## Bi₂TeS₂ [Pnma]
r2SCAN+rVV10 results
formation energy from the elements: -0.4 eV per atom

## Be₂As₂O₇ [P-1]
DFT (PBEsol) results
volume per atom: 9 Å³/atom

## BPF₆ [P1]
r2SCAN+rVV10 results
magnetic moment: 0.0 μB per atom

## ErMo3 [P4/nmm]
DFT (r2SCAN) results
density: 10.09 g/cc
E_hull (compound itself excluded from the hull): 77 meV atom⁻¹
D(EF): 0.85 per eV per atom

## AlCuMn₂ [P4/mmm]
DFT (r2SCAN) results
elastic shear modulus: 65 GPa
tensile modulus: 160 GPa

## MgBO₂F [I-42m]
DFT (r2SCAN) results
density: 3.34 g/cc
cohesive energy: 5.78 eV per atom

## FeMn₃Te₆ [P-31c]
DFT (r2SCAN) results
density: 6.25 g/cc
E_hull (compound itself excluded from the hull): 60 meV atom⁻¹
cohesive energy: 3.13 eV per atom
D(EF): 0.45 per eV per atom

## Tl₃In₂O₁₀H₅(150) slab [Pmn2₁]
r2SCAN+rVV10 results
E_surf: 1.0 J m-2

## Bi2B6O9 [C2], (111) surface
r2SCAN+rVV10 results
remark: may be polar
E_surf: 0.9 J m-2

## Rb3K4Mg8Ga8(NO)F48·H2O [P1]
DFT (r2SCAN) results
magnetic moment: 0.0 μB per atom

## InRhTiO5 [P21/c]
DFT (r2SCAN) results
density: 6.47 g/cc
E_hull (compound itself excluded from the hull): 13 meV atom⁻¹
cohesive energy: 5.43 eV per atom

## IrGa₂O₆ [P321]
DFT (r2SCAN) results
density: 7.75 g/cc
E_hull (compound itself excluded from the hull): 71 meV atom⁻¹
cohesive energy: 4.73 eV per atom

## Co₅Mo₆Si₇ [Cmcm]
DFT (r2SCAN) results
density: 8.13 g/cc
E_hull (compound itself excluded from the hull): 29 meV atom⁻¹
cohesive energy: 5.41 eV per atom
D(EF): 0.45 per eV per atom

## MnTi₁₅C₈ [R3m]
DFT (PBEsol) results
density: 4.72 g/cc
E_hull (compound itself excluded from the hull): 86 meV atom⁻¹
D(EF): 0.61 per eV per atom

## SnBiGeO₅ [P1]
r2SCAN+rVV10 results
volume per atom: 13 Å³/atom

## VInF₆(11-23) slab [R-3]
DFT (r2SCAN) results
E_surf: 0.7 J m-2